Simulation summary

the O-site F dopant in amorphous InGaZnO (In/Ga/Zn = 2/1/3) (original O-site coordination: 1 Ga + 3 Zn at 1.87, 1.97, 2.02 and 2.20 Å, respectively) was studied in DD-PBE0 (remark: a learned potential made the glass; not checked against measurements; one site in one model; includes a lasting rearrangement of the glass), where its (+1/-1) transition level below the conduction band equals -0.43 eV.
an interstitial O2 molecule in amorphous In-Ga-Zn oxide (In:Ga:Zn = 5:1:3) (at a site beside a void where it rests at charge 0 as a triplet O2 molecule, with O bonded to no metal, and O bonded to no metal) was studied in DFT-HSE06 (remark: a learned potential made the glass; not checked against measurements, and a related check on crystals missed; one site in one model), where its (0/-1) acceptor level below the conduction band equals 0.40 eV.
the O-site Cl dopant in a-InGaZnO4 (270 K/ps quench) (mean across sites) was studied in DFT-HSE06 (remark: a learned potential made the glass; not checked against measurements; some of its traps are shallow in r2SCAN, and may ionise in a larger cell), where its (+1/-1) transition level below the conduction band equals -0.40 eV.
self-trapped holes (a peroxide at charge +2) in amorphous In-Ga-Zn oxide (In:Ga:Zn = 1:4:1) (on atoms within a few Å of an O site at the top of the valence band, originally bonded to Ga at 1.90 Å, Zn at 1.91 Å, Zn at 1.98 Å) was studied in DFT-r2SCAN (remark: a learned potential made the glass; not checked against measurements, and a related check on crystals missed; a single hole may be bound too weakly; one site in one model; includes a lasting rearrangement of the glass; the holes would rather be in the valence band), where its (+2/+1) double donor level below the conduction band equals 2.27 eV, its (+1/0) donor level below the conduction band equals 2.10 eV, its (+2/+1) double donor level above the valence band equals -0.29 eV and its (+1/0) donor level above the valence band equals -0.13 eV.
an interstitial O2 molecule in a-InGaZnO of composition In:Ga:Zn = 10:1:1 (at a site beside a void where it rests at charge 0 as a triplet O2 molecule, with O bonded to In at 2.61 Å, and O bonded to Zn at 2.40 Å) was studied in DFT-r2SCAN (remark: a learned potential made the glass; not checked against measurements, and a related check on crystals missed; one site in one model), where its (0/-1) acceptor level below the conduction band equals 0.37 eV.
O interstitial in 5:1:6 (In:Ga:Zn) amorphous In-Ga-Zn oxide (at a site where it rests at charge 0 as a peroxide ion, with O bonded to Zn at 2.15 Å, In at 2.26 Å, Zn at 2.45 Å, and O bonded to Zn at 2.01 Å, In at 2.23 Å, Ga at 2.32 Å) was studied in DFT-r2SCAN (remark: a learned potential made the glass; not checked against measurements, and a related check on crystals missed; the RPA puts such levels lower in energy; one site in one model), where its (0/-2) transition level below the conduction band equals 0.30 eV.
the O-site N dopant in a-Ga2O3 (at an O site with original Ga–O bond lengths of 1.79, 1.86 and 1.98 Å) was studied in DFT-r2SCAN (remark: a learned potential made the glass; not checked against measurements, and a related check on crystals missed; a single hole may be bound too weakly; one site in one model), where its (+1/0) donor level below the conduction band equals 2.08 eV, its (0/-1) acceptor level below the conduction band equals 0.96 eV, its (+1/0) donor level above the valence band equals 0.21 eV and its (0/-1) acceptor level above the valence band equals 1.34 eV.
an interstitial O2 molecule in amorphous In-Ga-Zn oxide (In:Ga:Zn = 3:1:1) (at a site beside a void where it rests at charge 0 as a triplet O2 molecule, with O bonded to In at 2.59 Å, and O bonded to no metal) was studied in DD-PBE0 (remark: a learned potential made the glass; not checked against measurements, and a related check on crystals missed; one site in one model; includes a lasting rearrangement of the glass), where its (0/-2) transition level below the conduction band equals 0.69 eV, its (0/-1) acceptor level below the conduction band equals 0.87 eV and its (-1/-2) double acceptor level below the conduction band equals 0.50 eV.
substitutional F on the O site in amorphous In-Zn-O (In:Zn = 1:1) (O site with initial bond lengths O–Zn = 1.93, 1.95, 2.18 Å and O–In = 2.05 Å) was studied in DFT-HSE06 (remark: a learned potential made the glass; not checked against measurements; one site in one model; includes a lasting rearrangement of the glass), where its (+1/-1) transition level below the conduction band equals -2.41 eV.
Within HSE06 (relaxed in HSE06), substitutional N on the O site in amorphous In-Ga-O (In:Ga = 1:2) (original O-site coordination: 1 Ga + 2 In at 1.83, 2.06 and 2.15 Å, respectively) (remark: a learned potential made the glass; not checked against measurements, and a related check on crystals missed; one site in one model) is found to have a (+1/0) donor level below the conduction band of 0.43 eV, a (0/-1) acceptor level below the conduction band of 1.54 eV, a (+1/-1) transition level above the valence band of 1.95 eV, a (+1/0) donor level above the valence band of 2.51 eV and a (0/-1) acceptor level above the valence band of 1.40 eV.
Within DFT-HSE06, an interstitial O2 molecule in amorphous In-Ga-Zn oxide (In:Ga:Zn = 2:3:1) (at a site beside a void where it rests at charge 0 as a triplet O2 molecule, with O bonded to In at 2.56 Å, and O bonded to no metal) (remark: a learned potential made the glass; not checked against measurements, and a related check on crystals missed; one site in one model) is found to have a (0/-2) transition level below the conduction band of 0.67 eV, a (0/-1) acceptor level below the conduction band of 0.56 eV and a (-1/-2) double acceptor level below the conduction band of 0.77 eV.
H interstitial in amorphous In-Zn-O (In:Zn = 1:3) (realization no. 1 of the 153-atom cell) was studied in DFT-r2SCAN (remark: a learned potential made the glass; not checked against measurements; the RPA puts such levels lower in energy; the trap may ionise in a larger cell), where its depth of the thermodynamic transition level ε(+1/-1) below the CBM, using the most stable site for each charge equals -0.73 eV.
Within DFT-HSE06, the O-site N dopant in amorphous InGaZnO (In/Ga/Zn = 1/2/1) (O site with initial bond lengths O–Ga = 1.84 and 1.93 Å, O–In = 2.10 Å, O–Zn = 2.30 Å) (remark: a learned potential made the glass; not checked against measurements, and a related check on crystals missed; the RPA puts such levels lower in energy; one site in one model) is found to have a (+1/-1) transition level below the conduction band of 1.06 eV.
substitutional F on the O site in amorphous Ga-Zn-O (Ga:Zn = 2:1) (at an O site with original Ga–O bond lengths of 1.87, 1.90 and 1.94 Å) was studied in DFT-HSE06 (remark: a learned potential made the glass; not checked against measurements; one site in one model), where its (+1/-1) transition level below the conduction band equals 0.14 eV.
Within HISS, substitutional N on the O site in amorphous In-Ga-O (In:Ga = 2:1) (O site originally coordinated by two Ga at 1.85 and 1.87 Å and one In at 2.30 Å) (remark: a learned potential made the glass; not checked against measurements, and a related check on crystals missed; a single hole may be bound too weakly; one site in one model; may include the glass's own relaxation) is found to have a (+1/0) donor level below the conduction band of 1.50 eV, a (0/-1) acceptor level below the conduction band of 0.45 eV, a (+1/0) donor level above the valence band of 1.82 eV and a (0/-1) acceptor level above the valence band of 2.87 eV.
the O-site N dopant in amorphous InGaZnO (In/Ga/Zn = 3/2/1) (original local environment of the O site: 1 Ga at 1.89 Å, 1 Zn at 1.94 Å, 2 In at 2.18 and 2.49 Å) was studied in HSE06 (relaxed in HSE06) (remark: a learned potential made the glass; not checked against measurements, and a related check on crystals missed; one site in one model), where its (+1/0) donor level below the conduction band equals 1.00 eV, its (0/-1) acceptor level below the conduction band equals 0.99 eV, its (+1/-1) transition level above the valence band equals 1.60 eV, its (+1/0) donor level above the valence band equals 1.60 eV and its (0/-1) acceptor level above the valence band equals 1.60 eV.
the O-site Cl dopant in a-In2O3 (4-fold O site, pre-defect In–O distances 2.05/2.11/2.20/2.23 Å) was studied in DFT-r2SCAN (remark: a learned potential made the glass; not checked against measurements; one site in one model; the ion has left its site, so it's more like an interstitial near a neutral vacancy; in a larger cell the conduction band may take its electrons), where its (+1/-1) transition level below the conduction band equals -1.10 eV.
Within HISS, the O-site N dopant in amorphous InGaZnO (In/Ga/Zn = 1/1/4) (site: O, original first shell: 3 Zn at 1.87/1.92/1.93 Å + 1 In at 2.24 Å) (remark: a learned potential made the glass; not checked against measurements, and a related check on crystals missed; a single hole may be bound too weakly; one site in one model) is found to have a (+1/0) donor level below the conduction band of 1.07 eV, a (0/-1) acceptor level below the conduction band of 0.96 eV, a (+1/0) donor level above the valence band of 2.15 eV and a (0/-1) acceptor level above the valence band of 2.26 eV.
Within DD-PBE0, O interstitial in 4:1:1 (In:Ga:Zn) amorphous In-Ga-Zn oxide (site that forms a peroxide in charge state 0, with O–In bond lengths of 2.15 and 2.37 Å for one O and 2.15, 2.28 and 2.38 Å for the other) (remark: a learned potential made the glass; not checked against measurements, and a related check on crystals missed; one site in one model) is found to have a (0/-2) transition level below the conduction band of 0.75 eV and a (0/-2) transition level above the valence band of 2.19 eV.
Within DFT-r2SCAN, V_O defect in amorphous Ga-Zn oxide, Ga/Zn = 1/5 (realization no. 7 of the 150-atom cell) (remark: a learned potential made the glass; not checked against measurements; the RPA puts such levels lower in energy; corrected for the glass's own relaxation) is found to have a depth of the thermodynamic transition level ε(+2/0) below the CBM, using the most stable site for each charge of -0.30 eV.
Within DFT-r2SCAN, substitutional N on the O site in amorphous In-Zn-O (In:Zn = 5:1) (original O-site coordination: 1 Zn + 2 In at 1.90, 2.09 and 2.22 Å, respectively) (remark: a learned potential made the glass; not checked against measurements, and a related check on crystals missed; a single hole may be bound too weakly; one site in one model; in a larger cell the conduction band may take its electrons) is found to have a (+1/0) donor level below the conduction band of -0.26 eV and a (+1/0) donor level above the valence band of 1.29 eV.
O-vacancy defect in a-In-Ga-Zn-O of metal composition In:Ga:Zn = 2:1:1 (atomic) (realization no. 2 of the 171-atom cell) was studied in HSE06 (relaxed in HSE06) (remark: a learned potential made the glass; not checked against measurements; the RPA puts such levels lower in energy; corrected for the glass's own relaxation), where its depth of the thermodynamic transition level ε(+2/0) below the CBM, using the most stable site for each charge equals -0.30 eV.
Within DD-PBE0, H interstitial in 3:1:2 (In:Sn:Zn) amorphous In-Sn-Zn oxide (realization no. 1 of the 145-atom cell) (remark: a learned potential made the glass; not checked against measurements) is found to have a thermodynamic transition level (+1/-1) below E_C (most favorable site per charge state, only hydride configurations at q = -1) of -0.93 eV and a depth of the thermodynamic transition level ε(+1/-1) below the CBM, using the most stable site for each charge of -0.35 eV.
Within DFT-r2SCAN, V_O defect in amorphous Ga-Zn oxide, Ga/Zn = 1/2 (realization no. 2 of the 156-atom cell) (remark: a learned potential made the glass; not checked against measurements; the RPA puts such levels lower in energy; corrected for the glass's own relaxation) is found to have a depth of the thermodynamic transition level ε(+2/0) below the CBM, using the most stable site for each charge of -0.34 eV.